First-principles data

- trigonal Ga3Bi2SbSe6Te3 (P31m): HSE06+D3(BJ) (remark: doubtful: it includes the strain energy of another functional's geometry) E_f -0.35 eV/atom
- YSc2InN4 (Pmmm), neutral Sc vacancy, 32-atom cell: r2SCAN average nearest-neighbor outward relaxation at the defect site 0.182 angstrom, maximum host-atom displacement Δr_max 0.202 angstrom
- BaCrP2O7 (P-1), neutral O vacancy (site 6 of 7), 44-atom cell, from the pure elements: AM05 (remark: doubtful: it includes the strain energy of another functional's geometry) formation enthalpy 4.45 eV
- monoclinic cesium zinc iodide CsZnI3(110) (C2/m), thickness t = 8.2 Å: LDA surface energy σ 0.19 J/m2
- corundum-type vanadium trioxide (R-3c), Mg-on-vanadium substitution (Mg(V)), 6.25% Mg doping: r2SCAN DOS within ~0.4 eV of EF 0.431 states/eV per atom, DOS spin polarization near EF 99.31 %, total spin moment per cell 29 μB, highest spin magnetic moment among all atomic sites 1.691 μB
- orthorhombic scandium zirconium phosphide ScZr2P (Cmcm): r²SCAN+SOC E_f -0.90 eV/atom
- CoI3 (C2/m), sheet, 3 layers: HSE06 calculated bandgap energy 1.72 eV
- tetragonal lanthanum tin selenide LaSnSe(100) (P4/nmm), thickness t = 4.2 Å: r2SCAN (remark: doubtful) DOS within ~0.2 eV of EF 0.135 states/eV per atom
- rhombohedral La2IrAg intermetallic (R-3m), (11-20) surface plane, thickness t = 8.4 Å: r2SCAN surface energy σ 0.93 J/m2
- orthorhombic MoIr2 intermetallic (Pnma), (100) surface plane, thickness t = 9.5 Å: HSE06 DOS within ~0.2 eV of EF 0.568 states/eV per atom
- triclinic barium lanthanum ruthenium oxide Ba2LaRuO6 (P-1), Si-on-Ru substitution (Si(Ru)), 1/4 substitution: BLYP (remark: not the ground state) total spin moment per cell 8 μB, highest spin magnetic moment among all atomic sites 1.706 μB
- monoclinic platinum palladium phosphide PtPd3P (C2/m), Zn-on-Pt substitution (Zn(Pt)), 1/6 substitution: SG4 DOS within ~0.4 eV of EF 0.441 states/eV per atom